First-principles data

YIrCd2 in Cmcm, (001) surface | DFT-r2SCAN | E_vac − EF 3.75 eV
ScOsB2(100) in Pnma | DFT-r2SCAN | E_vac − EF 3.18 eV
NdGa3(20-21) in P63/mmc | DFT-r2SCAN | E_vac − EF 3.93 eV
LaNi2ZnAl4 in Immm, (100) surface, no spin | DFT-r2SCAN | E_vac − EF 4.12 eV
MgPdAl(0001) in P63/mmc | DFT-r2SCAN | E_vac − EF 3.40 eV
MnCoAs(100) in Pnma | DFT-r2SCAN | E_vac − EF 3.71 eV
Hf3As(101) in C2/c | DFT-r2SCAN | E_vac − EF 3.47 eV
CuGeAs2(110) in I-42d | DFT-r2SCAN | E_vac − EF 5.06 eV